otherwise H-covered Si(110), band of the Si-Si stretch of SiH3 bonded to Si (mixed with the Si-Si stretch of SiH2 bonded to two Si; motion of the slab's own bonds; one mode per cell) at the reacting site before the step Si2H5* → SiH* + SiH4(g) (at two bonded surface atoms (Si-Si2H5 and Si-H)), 1.3 nm² cell
functional: PBEsol
remark: less sure, as it couples to atoms that were held
harm. freq.: 400 cm⁻¹

a-SiO2 (4.1 OH/nm²), band of the C-C stretch of CH3 bonded to C (mixed with the C-C stretch of CH2 bonded to C and Si; one mode per cell) at the reacting site after the step O-H* + Si(nPr)(OMe)3 → O-Si(nPr)(OMe)2* + MeOH, 1.5 nm² supercell
functional: r2SCAN+rVV10
remark: such values missed their lab check in r2SCAN+rVV10; one small patch, and a learned potential made the glass; the product may have lower forms
harm. freq.: 1047 cm⁻¹
ν̃_harm with H replaced by ²H: 866 cm⁻¹

hydroxylated monoclinic HfO2(-111) slab carrying 2.3 bridging and 2.3 terminal OH groups per square nanometer, band of the Hf-O stretch of OH bonded to Hf (one mode per cell) at the reacting site before the step O-H* + Si2Cl6 → O-Si(SiCl3)Cl2* + HCl (SiCl3 = trichlorosilyl), 1.3 nm² supercell
functional: r2SCAN+rVV10
remark: such values missed their lab check in r2SCAN+rVV10; less sure, as it couples to atoms that were held
harm. freq.: 540 cm⁻¹

zinc-blende InP (F-43m), Mg on In's site next to Si on In's site, charge 0, Cs symmetry, local vibrational mode: the 4th highest of 12 found about its light atoms
functional: r2SCAN
remark: further local modes may be missing
harm. freq.: 368 cm⁻¹
vibrational frequency in the harmonic approximation with magnesium-26 rather than magnesium-24 in the defect center: 362 cm⁻¹

clean Ru(0001) surface, band of the bend of CH bonded to two C, Pt and Ru (mixed with the C-C stretch of CH bonded to two C, Pt and Ru; the 2nd highest in wavenumber of 8 such; 2 modes per cell) at the reacting site after the step Pt(MeCp)Me3 → C9H15Pt* + H* (Pt(MeCp)Me3 dissociates at a C-H bond of the ring's methyl), 1.0 nm² supercell
functional: rev-vdW-DF2
remark: such values missed their lab check in r2SCAN+rVV10; the product may have lower forms
intensity-weighted centroid of the harmonic frequencies: 1279 cm⁻¹

clean Rh(111) surface, band of the wag of NH2 bonded to two Rh (2 modes per cell) at the reacting site after the step N2H4 → NH2* + NH2* (N2H4 dissociates at its N-N bond), 1.0 nm² supercell
functional: r2SCAN+rVV10
remark: such values missed their lab check in r2SCAN+rVV10; the product may have lower forms
intensity-weighted centroid of the harmonic frequencies: 723 cm⁻¹
ν̃_harm with H replaced by ²H: 566 cm⁻¹

a-InGaZnO4 (6.9 OH/nm²), band of the bend of OH bonded to two Zn (the lower in wavenumber of 2 such; one mode per cell) at the reacting site before the step O-AlCl2* + H2O → O-AlCl(OH)* + HCl (earlier: AlCl3 monomer binds at O-H and loses Cl as HCl), 1.2 nm² supercell
functional: rev-vdW-DF2
remark: such values missed their lab check in r2SCAN+rVV10; one small patch, and a learned potential made the glass
harm. freq.: 731 cm⁻¹

amorphous Si3N4 slab bearing 4.3 NH2 and 4.3 NH per square nanometer of surface, band of the antisymmetric N-H stretch of NH2 bonded to Si (the higher in wavenumber of 2 such; one mode per cell) at the reacting site before the step N-H* + HfCl4 → N-HfCl3* + HCl, 1.2 nm² supercell
functional: rev-vdW-DF2
remark: such values missed their lab check in r2SCAN+rVV10; one small patch, and a learned potential made the glass
harm. freq.: 3500 cm⁻¹